First-principles data

r2SCAN+U run on CaLa2MnO6 (space group R-3) finished: 2p orbital population per O atom (occupied states) = 4.9, mean energy of the filled oxygen 2p states measured from the valence band edge = -1.76 eV
r2SCAN+rVV10 run on Ca₂TeI₂ (space group No. 166) finished: 5s orbital population per Te atom (occupied states) = 1.8, mean energy of the filled tellurium 5s states measured from the valence band edge = -9.70 eV, 5p orbital population per Te atom (occupied states) = 5.4, mean energy of the filled tellurium 5p states measured from the valence band edge = -1.22 eV, 5p orbital population per I atom (occupied states) = 5.7, mean energy of the filled iodine 5p states measured from the valence band edge = -1.78 eV
r²SCAN run on Hf3TiC2Sb2 (space group P3m1) finished: 5d orbital population per Hf atom (occupied states) = 3.0, 3d orbital population per Ti atom (occupied states) = 2.9, occupied Ti 3d band center relative to the Fermi level = -2.37 eV, 2p orbital population per C atom (occupied states) = 3.4, occupied C 2p band center relative to the Fermi level = -3.71 eV, 5s orbital population per Sb atom (occupied states) = 1.6
r2SCAN+rVV10 run on CaC2O4·3H2O (space group P-1) finished: 1s orbital population per H atom (occupied states) = 0.4, mean energy of the filled hydrogen 1s states measured from the valence band edge = -6.71 eV, 2p orbital population per C atom (occupied states) = 1.9, mean energy of the filled carbon 2p states measured from the valence band edge = -6.00 eV, 2p orbital population per O atom (occupied states) = 4.9, mean energy of the filled oxygen 2p states measured from the valence band edge = -3.19 eV
r²SCAN run on Ti-Zn-Bi compound Ti₅ZnBi₃ (space group No. 193) finished: 3d orbital population per Ti atom (occupied states) = 3.1, occupied Ti 3d band center relative to the Fermi level = -1.56 eV, 3d orbital population per Zn atom (occupied states) = 9.9, occupied Zn 3d band center relative to the Fermi level = -7.51 eV, 6s orbital population per Bi atom (occupied states) = 1.6, occupied Bi 6s band center relative to the Fermi level = -12.05 eV
r²SCAN run on Ru-Zn-Ga compound Ru₂Zn₆Ga (space group No. 12) finished: 4d orbital population per Ru atom (occupied states) = 7.9, occupied Ru 4d band center relative to the Fermi level = -2.24 eV, 3d orbital population per Zn atom (occupied states) = 10, occupied Zn 3d band center relative to the Fermi level = -7.71 eV, 4s orbital population per Ga atom (occupied states) = 1.3, occupied Ga 4s band center relative to the Fermi level = -7.49 eV
r²SCAN run on magnesium gold fluoride MgAu₂F₁₂ (space group No. 15) finished: 5d orbital population per Au atom (occupied states) = 7.9, mean energy of the filled gold 5d states measured from the valence band edge = -5.16 eV, 2p orbital population per F atom (occupied states) = 5.5, mean energy of the filled fluorine 2p states measured from the valence band edge = -2.30 eV
r²SCAN run on lithium tantalum nitride Li₄TaN₃ (space group No. 73) finished: 5d orbital population per Ta atom (occupied states) = 2.9, mean energy of the filled tantalum 5d states measured from the valence band edge = -2.67 eV, 2p orbital population per N atom (occupied states) = 4.5, mean energy of the filled nitrogen 2p states measured from the valence band edge = -1.71 eV
r²SCAN run on sodium platinum selenide NaPt₂Se₃ (space group No. 186) finished: 5d orbital population per Pt atom (occupied states) = 8.7, mean energy of the filled platinum 5d states measured from the valence band edge = -2.64 eV, 4p orbital population per Se atom (occupied states) = 4.4, mean energy of the filled selenium 4p states measured from the valence band edge = -3.04 eV
r2SCAN+rVV10 run on tantalum molybdenum selenide Ta₄MoSe₁₀ (space group No. 8) finished: 5d orbital population per Ta atom (occupied states) = 3.9, 4d orbital population per Mo atom (occupied states) = 5.2, occupied Mo 4d band center relative to the Fermi level = -2.50 eV, 4p orbital population per Se atom (occupied states) = 4.3, occupied Se 4p band center relative to the Fermi level = -3.17 eV
r²SCAN run on Rh-Au-Zn compound RhAu₅Zn₈ (space group No. 82) finished: 4d orbital population per Rh atom (occupied states) = 8.9, occupied Rh 4d band center relative to the Fermi level = -2.18 eV, 5d orbital population per Au atom (occupied states) = 9.8, occupied Au 5d band center relative to the Fermi level = -5.14 eV, 3d orbital population per Zn atom (occupied states) = 10, occupied Zn 3d band center relative to the Fermi level = -7.74 eV
r²SCAN run on palladium gold antimonide PdAuSb₄ (space group No. 14) finished: 4d orbital population per Pd atom (occupied states) = 9.2, occupied Pd 4d band center relative to the Fermi level = -3.93 eV, 5d orbital population per Au atom (occupied states) = 9.5, occupied Au 5d band center relative to the Fermi level = -5.52 eV, 5s orbital population per Sb atom (occupied states) = 1.8, occupied Sb 5s band center relative to the Fermi level = -9.41 eV